formula & symmetry & method & result & experiment \\
\hline
alpha-quartz germanium dioxide & P3$_2$21, #154 & r2SCAN & mean linear thermal expansion at 300 K in the full quasi-harmonic approximation by r2SCAN 8.2 10⁻⁶/K; share of the positive part of the expansion at 300 K that modes with a negative Grüneisen parameter cancel, by r2SCAN 5 %; lowest thermal expansion in any direction at 300 K by r2SCAN 2.2 10⁻⁶/K; highest thermal expansion in any direction at 300 K by r2SCAN 11.0 10⁻⁶/K & GeO2 (amorphous): linear thermal expansion coefficient 6 10⁻⁶/K \\
iron vanadate & P$\bar{4}$3m, #215 & r2SCAN & mean linear thermal expansion at 300 K in the full quasi-harmonic approximation by r2SCAN -0.2 10⁻⁶/K; share of the positive part of the expansion at 300 K that modes with a negative Grüneisen parameter cancel, by r2SCAN 109 % & - \\